{"formula": "Ba6Ru3O14", "sg": "P3", "case": "(01-11) face", "xc": "RPBE", "remark": "relaxed again to a c axis 11% longer than its try's", "H adsorption energy (RPBE) [eV]": -0.54}